Calculated properties

We ran r²SCAN on BaAsF(100) (Cmcm) (8.9 Å thin film) (remark: doubtful) and found that its DOS near E$_{F}$ (about ±0.2 eV) is 0.241 states/eV per atom.
When Zr$_{6}$C$_{2}$O(010) (Pnnm) (5.6 Å thin film) is calculated with r²SCAN, the DOS near E$_{F}$ (about ±0.2 eV) is 0.985 states/eV per atom.
We ran N12 on the (010) surface of Ta5Mo (Cmmm) (13.8 Å film) and found that its DOS near E$_{F}$ (about ±0.2 eV) is 1.226 states/eV per atom.
We ran PBEsol+SOC on the (110) surface of CrIrGa2 (Fm-3m) (4.3 Å film) and found that its DOS near E$_{F}$ (about ±0.2 eV) is 0.718 states/eV per atom, its maximum site-projected spin moment is 3.369 μ_B and its highest atom-resolved orbital moment m$_{L}$ in absolute value is 0.025 μ_B.
We ran PBEsol on a (110) slab of scandium vanadium carbide (Sc$_{2}$VC$_{2}$) (C2/c) (9.1 Å thin film) and found that its DOS near E$_{F}$ (about ±0.2 eV) is 0.723 states/eV per atom.
When RhCu$_{2}$In intermetallic (I$\bar{4}$m2) is calculated with LDA, the DOS near E$_{F}$ (about ±0.2 eV) is 0.343 states/eV per atom and the average band velocity magnitude at E$_{F}$ is 7.436 10⁵ m/s.
When a (101) slab of SrCa$_{2}$Zn$_{3}$ intermetallic (P4/mmm) (10.5 Å thin film) is calculated with PBEsol, the DOS near E$_{F}$ (about ±0.2 eV) is 0.585 states/eV per atom.
We ran r²SCAN on a (010) slab of Nb$_{4}$Ni intermetallic (Fmmm) (8.6 Å thin film) and found that its DOS near E$_{F}$ (about ±0.2 eV) is 1.059 states/eV per atom.